{"formula": "low-density amorphous InGaZnO4 (5.24 g/cm³)", "case": "O atom (neighbours Ga at 1.88 Å (which has 4 O), Zn at 2.01 Å (4 O), Zn at 2.02 Å (4 O), Zn at 2.14 Å (4 O)), quenched, defect-free, sample ID 8", "xc": "r2SCAN", "remark": "not checked against measurements; a learned potential made the glass", "initial-state O 1s core-level shift (CLS) from the mean O binding energy in the defect-free film [eV]": 0.24}